Compound	Space group	Functional	Minimum thorium–oxygen bond distance d_min [Å]	Minimum potassium–oxygen bond distance d_min [Å]
K4ThO4	C2/m	r2SCAN meta-GGA	2.29	2.58